Simulation summary

At the DFT-PBEsol level, a (110) surface slab of Sc₂NiAl (about 9 Å thick, with In for the outermost Al) shows a work function of 3.9 eV.
According to optPBE-vdW, the cubic InNiBi(110) surface (space group F-43m) (11.2 Å film) has a work function of 4.4 eV.
According to DFT-PBEsol, the tetragonal V₃W₅(110) surface (space group P4/mmm) (6.5 Å film) has a work function of 4.9 eV.
At the DFT-r2SCAN level, the hexagonal YNiSn(10-10) surface (space group P-62m) (6.2 Å film) shows a work function of 3.3 eV.
At the rVV10 level, a sheet of SnMoS3Se (space group C2/m) (1 layer) (remark: doubtful) shows a work function of 5.8 eV.
At the HISS level, a (101) surface slab of TaAu (about 12 Å thick ({111} on the underlying cubic axes), with Zr for the outermost Ta) shows a work function of 4.2 eV.
According to DFT-r2SCAN, a (001) surface slab of ZrTi₃Nb₃ (about 15 Å thick (on the ordered crystal's own axes), with Hf for the outermost Zr) has a work function of 3.4 eV.
According to DFT-HSE06, the hexagonal Hf₂Co₃Ge(10-10) surface (space group P6₃/mmc) (8.6 Å film) has a work function of 4.0 eV.
According to AM05, the tetragonal Ag₄Cu(110) surface (space group P4/nmm) (8.1 Å film) has a work function of 4.1 eV.
According to vdW-DF-cx, a (110) surface slab of NbCu₂ (about 10 Å thick ({100} on the underlying cubic axes), with Ag for the outermost Cu) has a work function of 4.7 eV.
At the DFT-HSE06 level, a (10-10) film of Fe3Ga (about 13 Å thick, with Co for the outermost Fe) (remark: doubtful) shows a work function of 4.8 eV.
At the DFT-PBEsol level, the (001) surface of AgFeO2 (space group C2/c) (7.4 Å film) shows a work function of 4.4 eV.
At the HISS level, the tetragonal Cu₃SbTe₄(100) surface (space group I-42m) (9.0 Å film) shows a work function of 5.5 eV.
At the PBEsol+SOC level, a freestanding sheet of monoclinic VSnS₂Se₂ (space group P2/m) (2 layers) shows a work function of 5.6 eV.
At the DFT-r2SCAN level, the tetragonal CrFeCo₂(100) surface (space group I-4m2) (6.9 Å film) (remark: doubtful) shows a work function of 4.4 eV.
At the DFT-PBEsol level, the hexagonal Zr₂V₃Ir(10-10) surface (space group P6₃/mmc) (8.9 Å film) shows a work function of 3.7 eV.
According to WC, the (100) surface of LuAu3 (space group Pmmn) (7.4 Å film) has a work function of 4.1 eV.
According to DFT-PBEsol, a (100) surface slab of In₈Se (about 11 Å thick, with Ga for the outermost In) has a work function of 4.0 eV.
At the DFT-PBEsol level, the (10-10) surface of Ti6MnP2 (space group P-62m) (11.7 Å film) shows a work function of 3.8 eV.
At the AM05 level, the tetragonal Nb₃Al₂(100) surface (space group P4/mbm) (7.0 Å film) shows a work function of 3.8 eV.
According to HSEsol, the hexagonal Ta₂Fe₃Ga(10-10) surface (space group P6₃/mmc) (8.3 Å film) has a work function of 4.3 eV.
At the DFT-HSE06 level, a (110) surface slab of AuBi (about 10 Å thick) shows a work function of 4.5 eV.
According to MS-B86bl, the monoclinic Y₂Mo₂Ge₂C(100) surface (space group C2/m) (13.7 Å film) has a work function of 3.3 eV.
At the DFT-PBEsol level, the cubic BaSrPt(110) surface (space group F-43m) (15.8 Å film) shows a work function of 2.5 eV.